At the PET-OMat-S (machine-learned potential) level, neutral antisite lanthanum on the gallium sublattice (12-fold site) in tetragonal Ga5AuLa (space group P4/mmm, #123) (28-atom cell, μ_i = μ_i(pure element)) shows a formation energy E_f of -1.44 eV.

According to r²SCAN+D3(BJ), selenium at the aluminum position in NiAs-type AlAs (sublattice concentration 1/18) has a density of states N(E) averaged over approximately E_F ± 0.4 eV of 0.185 states/eV per atom.

According to DFT (PBEsol), the (110) surface of tetragonal WFe5Si4 (space group P4/mmm, #123) (7.7 Å slab) has an E_vac − E_F of 4.93 eV.

According to r2SCAN meta-GGA, neutral antisite hafnium on the indium sublattice in tetragonal InNbHf (space group I4mm, #107) (27-atom cell, μ_i = μ_i(pure element)) has a formation energy E_f of 0.12 eV.